- β-tridymite SiO2 in P63/mmc, +1.6% biaxial strain in the (10-10) plane, other dimensions held: r²SCAN (remark: doubtful) harmonic mean of the directional hole effective masses 1.484 mₑ, elastic strain energy 8.792 meV/atom
- OsGe in P213, on the lattice of OsSi: LDA calculated direct gap E_g,dir 0.423 eV
- zinc-blende SnC in No. 216: LDA (remark: doubtful: it includes the strain energy of another functional's geometry) enthalpy of formation 0.79 eV atom⁻¹
- tetragonal Ga2BiLaO6 in No. 123, 6 GPa: GGA-PBE cell volume per atom 11.6 Å^3/atom
- hexagonal Sn3C2Ge in No. 186, under biaxial strain of -1.5% in the (0001) plane: GGA-PBEsol density of states N(E) averaged over approximately E_F ± 0.4 eV 0.269 states/eV per atom, elastic strain energy 5.364 meV/atom, average in-plane normal stress (+ tensile, − compressive) -2.209 GPa
- monoclinic MnSe2O6 in No. 14, +1.5% strain applied along the [001] axis: r²SCAN cell volume per atom 14.0 Å^3/atom
- tetragonal Bi3Sr2K5 in No. 139, constrained to the K5Sr2Sb3 lattice: GGA-PBE mean nearest-neighbour distance 3.561 Å, average distance from the Bi site to its first coordination shell 3.657 Å
- K2VF6 in Cmcm: r²SCAN magnetic moment per atom 0.11 μB per atom
- hexagonal CaPbO2 in No. 187: GGA-PBE lowest q = 0 optical phonon frequency ν_opt (minus sign if imaginary) 81.97 1/cm
- monoclinic Sn3Ge5Se7Te in No. 6, shear strain of +5.4% between the [100] and [010] directions: HSE06@PBE calculated direct gap E_g,dir 0.969 eV
- orthorhombic Co7PtSi4 in No. 25: GGA-PBE density of states N(E) averaged over approximately E_F ± 0.4 eV 0.949 states/eV per atom, spin polarization P close to the Fermi level -11.66 %, largest atomic spin magnetic moment 0.406 μB
- 2H-SiC, wurtzite-type initial configuration: SevenNet-l3i5+D3(BJ) (machine-learned potential) bulk modulus 223 GPa; vs expt.: SiC (phase not stated): bulk modulus 224 GPa
- Cr3Si-type V3Ge: r²SCAN cell length a 4.736 Å, mass per unit volume 7.051 g/cm³, mean nearest-neighbour distance 2.438 Å; vs expt.: a = 4.783 Å (Cr3Si type)
- monoclinic Cd4Ni3 in No. 12: PET-OMat-S (machine-learned potential) isotropic shear modulus μ (Hill approximation) 22.02 GPa, Young's modulus E in the Hill approximation 60.16 GPa
- cubic PbZrO3 in Pm-3m: SCAN bulk modulus 174 GPa; vs expt.: PbZrO3 (orthorhombic (I), Pbam): bulk modulus 154 GPa (K0' fixed at 4, Birch-Murnaghan fit, X-ray diffraction)
- monoclinic Al4As3Sb in No. 8, (010)-plane biaxial strain: +4.5%, cell clamped out of plane: SevenNet-0+D3(BJ) (machine-learned potential) elastic strain energy 43.14 meV/atom, average in-plane normal stress (+ tensile, − compressive) 5.776 GPa